When Mg4Bi2O (I4/mmm) is calculated with r2SCAN meta-GGA (remark: doubtful: the gap is so narrow that the bands may be inverted), the reciprocal of the direction-averaged inverse hole effective mass is 0.276 m₀.
We ran GGA-PBEsol on Ru₂TaVO₈ (Imm2) (+2.4% biaxial strain in the (010) plane, other dimensions held) and found that its average DOS within approximately ±0.4 eV of the Fermi level is 0.441 states/eV per atom, its energy difference ΔE with respect to the unstrained lattice is 22.97 meV per atom and its mean biaxial stress (tension positive) is 13.65 GPa.
We ran MS-PBEl on Ta₃Ru₃Pd₂ (Pmmm) (-2.25% biaxial strain in the (100) plane, other dimensions held) and found that its average DOS within approximately ±0.2 eV of the Fermi level is 0.676 states/eV per atom.
We ran GGA-PBEsol on Cs₂UO₄ (I4/mmm) (+0.75% biaxial strain in the (001) plane) and found that its energy difference ΔE with respect to the unstrained lattice is 1.026 meV per atom and its mean biaxial stress (tension positive) is 1.093 GPa.
When Ti₈In (I4/mmm) is calculated with AM05 (remark: doubtful: it includes the strain energy of another functional's geometry), the formation energy is -0.06 eV/atom.
When TiIr₂Ga (I4/mmm) (-1% uniaxial strain along [001]) is calculated with GGA-PBEsol, the mean atomic volume is 14.1 Å3/atom.
We ran SevenNet-0 (machine-learned potential) on Cs₂BaCd₂Te₄ (C2/m) and found that its formation energy is -1.06 eV/atom.
When Sr₂CdPd₄Sb₃ (P-4m2) is calculated with GGA-PBEsol, the calculated band-gap energy is 0.00 eV.